## Ta3N5 with an amorphous structure, reaction Ta-N + HBr → Ta-Br + H-N of one molecule with one Ta-N bond, reaction product at one 1.93 Å bond chosen for a low-energy saddle point, where the attacked Ta had 6 N neighbours and the leaving N had 2 Ta, its other bond lying at 145° to this one
r²SCAN+rVV10 results
remark: a learned potential made the glass; other bonds change too; the molecule falls apart with no barrier; the attacked bond doesn't fully break
partial charge of the attacked tantalum from Bader analysis: 2.59 e
atoms-in-molecules (AIM) net charge of the leaving nitrogen: -1.40 e
q_Bader(Br of the molecule): -0.55 e
net Bader charge on the transferring H: 0.38 e